Simulation summary

Calculations on an isolated sheet of GaInSeTe (parallel bilayer, Se-on-Te stacking) with PBE+D3(BJ) (remark: doubtful) yield an electron affinity of 4.49 eV.

With LDA, we obtain for an isolated sheet of Al$_2$SSe (bilayer, 0° twist, Se at the hollow site) (remark: doubtful) an electron affinity of 4.10 eV.

Calculations on a sheet of MnBi2Te4 (two layers, parallel, Te over Te) with PBE+D3(BJ) yield an electron affinity of 4.07 eV.

With PBE+rVV10L, we obtain for a sheet of InGaS2 (two layers, turned 180°, S over In) (remark: doubtful) an electron affinity of 4.99 eV.